According to r²SCAN, AlCuBa2F9 (P2_1, No. 4) has an electron m* (∥ a) of 3.7 mₑ.